Calculated properties

formula  space group  system  theory  result  measured
PtSbSe  P3m1, trigonal  -  hybrid DFT (HSE06)  DOS within ~0.4 eV of E_F 0.337 states/eV per atom  -
foordite (Nb2SnO6)  -  (001) surface plane, 8.3 Å film  DFT-PBEsol  theoretical VBM–CBM gap 2.23 eV  bulk Nb2SnO6 (C2/c): optical gap 2.3 eV (powder, diffuse reflectance)